First-principles data

We ran PET-OMAD-S (machine-learned potential) on RuPtAgGa [F-43m] (on the lattice of RuPtAgAl) and found that its frequency of the lowest Γ-point optical mode (negative values denote imaginary frequencies) is 135.2 1/cm.
When rutile zinc fluoride [P4_2/mnm] (pressure: 6 GPa) is calculated with DFT (PBEsol), the frequency of the lowest Γ-point optical mode (negative values denote imaginary frequencies) is -46.01 1/cm.
We ran DFT (PBEsol) on TaWMo2 [Cmm2] and found that its frequency of the lowest Γ-point optical mode (negative values denote imaginary frequencies) is 101.8 1/cm, its λep is 0.237 and its mean free path of electrons at 300 K is 19.38 nm.
When HfSiC2 [P-4m2] is calculated with r2SCAN meta-GGA, the frequency of the lowest Γ-point optical mode (negative values denote imaginary frequencies) is 227.4 1/cm.